## a-HfO2 slab with 6.7 surface OH per nm², reaction O-H* + HfCpCl3 → O-HfCl3* + CpH (HfCpCl3 = trichloro(cyclopentadienyl)hafnium) at a full inhibitor layer of acetic acid (bound by AcOH + OH* → C2H3O2* + H2O; 6.7 per nm²), less one molecule per cell,, slab cell with a surface area of 1.19 nm²
rev-vdW-DF2//r²SCAN+rVV10 results
remark: not checked against measurements; a surface atom is drawn up, over an unknown barrier; one patch of a glass that a learned potential made
reaction energy before product desorption, relative to the separated reactants: -0.41 eV
E(separated products) − E(separated reactants): -0.05 eV